First-principles data

| formula | system | functional | remark | initial-state O 1s binding-energy shift (relative to its element's mean in the defect-free film) [eV] | initial-state O 1s binding-energy shift (relative to the same atom without the defect) [eV] |
|---|---|---|---|---|---|
| amorphous InGaZnO4 (cooled at 3 K/ps) | O atom (bonded to 2 Ga and 1 Zn; 3.24 Å from the defect) at an O vacancy holding one H (charge -1; as H on metal; the missing O was bonded to 1 In, 1 Ga and 2 Zn; nearest metals Ga at 1.7 Å, Zn at 1.9 Å, In at 2.4 Å, Zn at 2.5 Å and Ga at 3.5 Å) | r²SCAN | not checked against measurements; a learned potential made the glass; it may ionize in a larger cell; metals trap two of the electrons, and in HSE06 such forms are almost never as stable as charge +1; without the cell's charged background, about 0.2 eV higher per unit of positive charge; with the core hole its sign may differ | -0.46 | -0.32 |